DFT results

According to r²SCAN, neutral Vac_{Sn} in Cs2Sn2O3 (space group R-3m) (supercell size: 28 atoms) has an average outward displacement of the defect's nearest neighbors of 0.360 Å and a greatest distance moved by any host atom of 0.434 Å.